Calculated properties

RbAlF4 (rubidium aluminum fluoride) in P4/mbm, no. 127 by r2SCAN => bulk modulus B0 52 GPa
NaBaAlS3 in Pnma by r2SCAN => average electron effective mass 0.66 m0